First-principles data

With r²SCAN+rVV10, we obtain for the reaction Ge2H6(g) → GeH3* + GeH3* (dissociative adsorption; GeH3 goes to the Ga atom and GeH3 to the Si atom) at the two atoms of one dimer (bare Si and bare Ga) on otherwise H-passivated Si(001)-2×1 surface (lateral cell area of 2.36 nm²) a Ge-Ga distance at the transition state (a bond that the reaction forms) of 3.06 Å, a Ge-Si distance at the transition state (a bond that the reaction forms) of 2.62 Å, a Ge-Ge distance at the transition state (a bond that the reaction breaks) of 2.59 Å and a lower bound on the transition state's imaginary frequency of 201 cm-1.